[LAK on r2SCAN geometries] amorphous In-Ga-Zn oxide (In:Ga:Zn = 2:1:1), O atom (bonded to 1 In, 1 Ga and 1 Zn; 2.89 Å from the defect) at an O vacancy holding one H (charge -1; as H on metal; the missing O was bonded to 4 In; nearest metals In at 1.9 Å, In at 2.4 Å, In at 2.7 Å, In at 2.9 Å and In at 3.5 Å) (remark: such values missed their lab check; a learned potential made the glass; it may ionize in a larger cell; metals trap two of the electrons, and in HSE06 such forms are almost never as stable as charge +1): quadrupole coupling C_Q of ¹⁷O = 2.25 MHz
[HSE06-D3(BJ) on r2SCAN+rVV10 geometries] stack of α-In2Se3-type Ga2Se3 (fourfold side up), α-In2Se3-type Ga2Se3 (fourfold side down) and α-In2Se3-type Ga2Se3 (fourfold side down) (bottom to top) in AcBbA BaAcB AbBcA stacking, stacking sequence read from the bottom up, capital letters denote anions (remark: not checked against measurements): electrostatic potential step (vacuum above minus below) = -1263.9 mV, out-of-plane 2D polarization (positive upward) = -11.191 pC/m
[ωB97M-V without VV10//ωB97X-D3(BJ)] gaseous ZrCl3(OAc), name: (acetato)trichlorozirconium (remark: not checked against measurements): mean static electronic polarizability = 16.5 Å³
[r²SCAN] Σ11 (113)[1-10] symmetric tilt grain boundary in rock-salt MgO (remark: not checked against measurements): work of separation = 1.72 J/m²
[LAK on r2SCAN geometries] amorphous Ga2O3, O atom (bonded to 4 Ga; 3.80 Å from the defect) at interstitial H (charge -1; as a hydroxyl; nearest metals Ga at 2.5 Å, Ga at 2.6 Å, Ga at 2.6 Å, Ga at 2.7 Å and Ga at 3.0 Å) (remark: such values missed their lab check; a learned potential made the glass; metals trap two of the electrons, and in HSE06 such forms are almost never as stable as charge +1): quadrupole coupling C_Q of ¹⁷O = -1.48 MHz
[r²SCAN] AuAl2 (space group Fm-3m), O bound to the Al vacancy, O coordinated by 3 Al, one Au displaced from its lattice site onto the Al sublattice, vacancy formation energy included, O from H2O releasing H2, elemental Al reference (remark: not checked against measurements): solution energy (without zero-point energy) = 1.61 eV, solution energy (with zero-point energy) = 1.38 eV
[r2SCAN+rVV10] initially bare rutile-phase SnO2(110) with O replaced by Cl (2 Cl per O) at an areal density of 2.3 O nm⁻², 1.29 nm² supercell (remark: sensitive to the slab's thickness): mean Bader charge before the modification (surface Sn bonded to 1 Cl of the added atoms) = 2.55 e, mean Bader charge after the modification (surface Sn bonded to 1 Cl of the added atoms) = 2.53 e, mean length of the intact back bonds to O before the modification (surface Sn bonded to 1 Cl of the added atoms) = 2.081 Å, mean length of the intact back bonds to O after the modification (surface Sn bonded to 1 Cl of the added atoms) = 2.068 Å
[rev-vdW-DF2] surface decomposition of CH3CH* to CH3C* + H* on the Si termination of Mo5Si3(110): C-H distance in the transition state (breaking bond) = 1.58 Å, magnitude of the transition state's imaginary frequency (rigid slab) = 857 cm-1, net Bader charge on the adsorbate in the transition state = -1.52 e, zero-point correction to the forward barrier = -0.14 eV